With DFT (PBEsol), we obtain for the (0001) surface of hexagonal Gd2O3 (P-3m1) (11.7 Å film) an electron affinity of 2.9 eV. Measurements on Gd2O3 (Ia-3) find an electron affinity of 2.5 eV.
With DFT (PBE), we obtain for cadmium at the indium position (Cd_In) in InAu₃ (Pmmn) (with 12.5% cadmium) a density of states within about 0.4 eV of the Fermi level of 0.289 states/eV per atom.
With DFT (PBEsol), we obtain for germanium at the boron position (Ge_B) (site 2 of 3) in GaB₃As₃Sb (Pmm2) (sublattice concentration 1/12) a calculated gap between filled and empty levels of 0.000 eV.
Calculations on a neutral zirconium antisite on the molybdenum site (Zr_Mo) in MoZrS₃Te (P3m1) (24 atoms per supercell, pure elements as reference) with PET-OMAD-S (machine-learned potential) (remark: doubtful: it includes the strain energy of another functional's geometry) yield a formation energy of -1.7 eV.
With DFT-LDA, we obtain for antimony at the tin position (Sb_Sn) in ordered Sn₀.₁₂₅Si₀.₈₇₅ (R3) (sublattice concentration 1/4) a calculated gap between filled and empty levels of 0.000 eV.
Calculations on a neutral oxygen vacancy (V_O) (site 2 of 2) in ordered Ba₀.₅Sr₀.₅HfO₃ (Cmmm) (30-atom simulation cell) with DFT (PBE) yield a mean outward shift of the defect site's first shell of neighbours of 0.008 Å and a largest shift of a host atom of 0.177 Å.
With DFT (PBEsol), we obtain for an ultrathin sheet of Td-WTe₂ (1 monolayer) (remark: doubtful: it includes the strain energy of another functional's geometry) a formation energy of 0.0 eV/atom.
Calculations on the (110) facet of rock-salt PbSe (Fm3̄m) (4.4 Å slab) with DFT-LDA (remark: doubtful: it includes the strain energy of another functional's geometry) yield a surface energy of 0.3 J/m2.
Calculations on the (11-20) surface of Al3PAs2 (P3m1) (5.9 Å film) with HSE03 yield an electron affinity of 5.0 eV.
Calculations on a neutral sodium vacancy (V_Na) in MgNaBO₃ (C2/c) (36 atoms per supercell, pure elements as reference) with r2SCAN meta-GGA yield a formation energy of 4.0 eV.
Calculations on a neutral silicon vacancy (V_Si) in Ti₂HfSi₃C₆ (P31m) (36-atom simulation cell) with DFT (PBEsol) yield a calculated widest gap near the Fermi level of 0.781 eV and a calculated gap between filled and empty levels of 0.103 eV.
Calculations on the (100) facet of FeB-type HfSi (13.7 Å slab) with DFT-LDA yield a density of states within about 0.2 eV of the Fermi level of 0.523 states/eV per atom.